cubic antiperovskite OSiSr₃ by r2SCAN+rVV10 -> bulk modulus B0 54 GPa
Au₂Mg₂Sn (P4/mbm) by r²SCAN -> bulk modulus B0 81 GPa
B₄H₁₆Hf (P-43m) by r2SCAN+rVV10 -> bulk modulus B0 8 GPa
(VO)₂F₄·3H₂O (C2/c) by r2SCAN+U+rVV10 -> bulk modulus B0 39 GPa
Cr₄O₉V₂ (P-3c1) by r2SCAN+U -> bulk modulus B0 230 GPa
InPt₆Zn (P4/mmm) by r²SCAN -> bulk modulus B0 227 GPa
Bi₄CaIn₂Sr₂ (C2/m) by r2SCAN+rVV10 -> bulk modulus B0 27 GPa
CaNiGa4 (Cmcm) by r²SCAN -> bulk modulus B0 77 GPa
Hf₂Zn₉Zr (R-3m) by r²SCAN -> bulk modulus B0 119 GPa
C₂₀H₂₈CuN₁₀O₈ (P-1) by r2SCAN+rVV10 -> bulk modulus B0 17 GPa
La3Ni3Al (Cmcm) by r²SCAN -> bulk modulus B0 64 GPa
DyGe₃Ni (Cmmm) by r²SCAN -> bulk modulus B0 108 GPa
Y8GaP3Te4 (R-3m) by r2SCAN+rVV10 -> bulk modulus B0 73 GPa
Cu₃La (R-3m) by r²SCAN -> bulk modulus B0 83 GPa
Pd₇Sc₃ (C2/m) by r²SCAN -> bulk modulus B0 150 GPa
F₅SbSr (Pbcm) by r²SCAN -> bulk modulus B0 44 GPa